Calculated properties

TaNb3Se2 (P4mm, No. 99); HSE06+D3(BJ); average volume per atom: 17.2 Å^3/atom
Cs2HfCl4Br2 (C2/m), +3% biaxial strain in the (100) plane; PET-OMAD-S (machine-learned potential); E_strain: 2.883 meV/atom; mean biaxial stress (tension positive): 0.396 GPa
Mn2BiS (C2/m, No. 12); r2SCAN; net spin moment: 2.23 μ_B/atom
Ca3Sc2O6 (I4/mmm); r2SCAN+D3(BJ); average volume per atom: 13.5 Å^3/atom